Simulation summary

neutral complex [Zr(C6H5O)(OH)3(H2O)2] in water, octahedral, singlet, ligand bound by 1 phenolic O; ligand, in any protonation state: phenolate by B3LYP-D4/C-PCM with 12 explicit outer waters → mean Zr–O(phenolic) bond length 2.027 angstrom, average Zr–OH bond length 2.041 angstrom, mean bond length ⟨Zr–Ow⟩ 2.343 angstrom, count of donated hydrogen bonds to outer-sphere water 7, number of hydrogen bonds accepted from outer-sphere water molecules 6